{"formula": "PbCuAsS3", "sg": "Pmn21", "xc": "LDA", "formation energy [eV per atom]": -0.33}
{"formula": "AsCs3Nb2Se11", "sg": "Cc, monoclinic", "xc": "r2SCAN", "formation energy [eV per atom]": -0.91}